First-principles data

Within DFT (r2SCAN), a neutral S_Se center (site 3 of 3) in ordered Hg0.5Zn0.5S0.5Se0.5 [Cm] (48-atom cell) is found to have an average nearest-neighbor outward relaxation at the defect site of -0.085 Å and a largest displacement magnitude among host-lattice atoms of 0.100 Å.